{"formula": "F-terminated monoclinic HfO2(001) (7.6 bridging F/nm²)", "case": "surface O atom (bonded to 2 Hf, and to Si of the adsorbate; 0.1 Å below the adsorbate-free surface's top heavy atom) beside reacted trisilylamine (split into H6NSi2 (on Hf) and SiH3 (on O)), 0.95 nm⁻² coverage", "xc": "r2SCAN+rVV10", "remark": "one of several forms of this termination; the surface is metastable, as it has a lower form; other products may be lower", "minimum O–Hf bond length [Å]": 2.12, "O-Hf bond length (max) [Å]": 2.16, "r(O_surf–Si_ads) [Å]": 1.66}